{"compound": "Ca2LaFe3O9", "space_group": "P-3m1", "method": "PBEsol", "ΔE_f [eV atom⁻¹]": -2.25}
{"compound": "CaZn2Al2", "space_group": "P4/nmm", "method": "r²SCAN+D3(BJ)", "ΔE_f [eV atom⁻¹]": -0.29}
{"compound": "RaRhF6", "space_group": "R-3m", "method": "PBEsol", "ΔE_f [eV atom⁻¹]": -2.47}
{"compound": "Heusler YCu2In", "space_group": "Fm-3m", "method": "PET-OMat-S (machine-learned potential)", "ΔE_f [eV atom⁻¹]": -0.33}
{"compound": "Nb8Zn2C4AsP", "space_group": "Imm2", "method": "PBEsol", "ΔE_f [eV atom⁻¹]": -0.63}
{"compound": "Cd8TeSe4S3", "space_group": "Cm", "method": "HSE06", "ΔE_f [eV atom⁻¹]": -0.71}
{"compound": "TaPd", "space_group": "P4/mmm", "method": "r²SCAN+SOC", "ΔE_f [eV atom⁻¹]": -0.27}
{"compound": "BaCaPdO3", "space_group": "C2/c", "method": "r²SCAN", "ΔE_f [eV atom⁻¹]": -2.22}
{"compound": "GdPd2Si", "space_group": "Pnma", "method": "PBEsol", "ΔE_f [eV atom⁻¹]": -1.00}
{"compound": "Mn9SiGe2", "space_group": "P-3m1", "method": "r²SCAN+rVV10", "ΔE_f [eV atom⁻¹]": -0.14}
{"compound": "CrB-type LaGa", "space_group": "Cmcm", "method": "r²SCAN+SOC", "remark": "doubtful: it includes the strain energy of another functional's geometry", "ΔE_f [eV atom⁻¹]": -0.70}
{"compound": "HfNbCoSi2", "space_group": "C2/m", "method": "r²SCAN", "ΔE_f [eV atom⁻¹]": -0.76}